Crystal & Space group & Functional & Remark & Energy of mixing from SrTe and SrSe in the Fm-3m structure [meV/atom] \\
\hline
Sr$_{2}$TeSe & P4/mmm & rSCAN & doubtful: it includes the strain energy of another functional's geometry & 42.85 \\